DFT results

* BaNd2FeS5 (I4/mcm): r2SCAN mean-field transition temperature TMF without 4f moments 310 K, Curie-Weiss temperature ΘCW (4f moments not included) 310 K, magnon band width 80 meV
* BaEr2CoO5 (Immm): r2SCAN mean-field transition temperature TMF without 4f moments 342 K, Curie-Weiss temperature ΘCW (4f moments not included) -333 K, magnon band width 62 meV, maximum spin-wave velocity 35 km/s, minimum spin-wave velocity 0.42 km/s